LDA predicts that the point defect Ta_Ti in cubic TiCu2 (Fd-3m, no. 227) (1 in 8) (remark: doubtful: it includes the strain energy of another functional's geometry) has a substitutional energy of 0.46 eV.
PET-MAD-S 1.6 (machine-learned potential) predicts that the point defect Li_Ag in orthorhombic Ba2AgZn3 (Fmmm, no. 69) (1 in 4) has a substitutional energy of 0.54 eV.